Within r²SCAN, Al8N4P2SbAs [Pm, no. 6] is found to have a formation energy of -0.6 eV/atom.

BaAuO2 [C2/m, no. 12] was studied in PBEsol, where its formation energy equals -1.5 eV/atom.

Within LDA, Mg3H4Si2O9 [P31m, no. 157] (remark: doubtful: it includes the strain energy of another functional's geometry) is found to have a formation energy of -2.5 eV/atom. In the lab, Mg3H4Si2O9 (phase not stated) shows a formation enthalpy of -4361.7 kJ/mol (298 K).

Within MACE-MPA-0 (machine-learned potential), HfTiFeIr [F-43m] is found to have a formation energy of -0.6 eV/atom.